formula & symmetry & system & functional & remark & result \\
\hline
c-Zr3N4 & I-43d & Sm on Zr's site & r2SCAN with HSE06 band edges & 4f levels left out & (0/-1) thermodynamic transition level above the valence band edge 0.01 eV; (0/-1) thermodynamic transition level below the conduction band edge 1.56 eV \\
Sr2NF & Fd-3m & F on N's site & DFT-HSE06 & further charges may be stable & (+2/0) thermodynamic transition level above the valence band edge 1.80 eV; (+2/0) thermodynamic transition level below the conduction band edge 0.65 eV \\
Cs2MnBr4 & Pnma & (001) face, Cs-terminated, with 2 Br beneath, from the bulk band edges & DFT-HSE06 & - & ionization potential 6.18 eV \\
NbReSi & Ima2 & (011) face, terminated by 2 Nb, with 2 Si beneath & DFT-r2SCAN & - & electron work function 4.32 eV \\